Substitutional Hf on the Al site adjacent to substitutional O on the N site (Hf_Al–O_N) in AlN (net charge -2 e) was studied in r2SCAN meta-GGA (remark: such values missed their lab check), where its N 1s binding energy shift relative to defect-free bulk in the initial-state approximation (single atom 2.5 Å from the defect centre) equals -1.11 eV, its N 1s binding energy shift relative to defect-free bulk in the initial-state approximation (single atom 2.7 Å from the defect centre) equals -0.86 eV, its nitrogen 1s initial-state core-level shift (CLS) in binding energy with respect to the pristine crystal, for the one atom with the lower value among 2 inequivalent types 3.0 Å from the center of the defect equals -1.63 eV, its initial-state N 1s core-level binding energy shift relative to the pristine crystal, averaged over 2 atoms at 3.0 Å from the defect center (higher value of 2 inequivalent site types at that distance) equals -0.87 eV, its N 1s binding energy shift relative to defect-free bulk in the initial-state approximation (single atom 3.2 Å from the defect centre) equals -1.58 eV and its N 1s binding energy shift relative to defect-free bulk in the initial-state approximation (single atom 3.4 Å from the defect centre) equals -1.21 eV.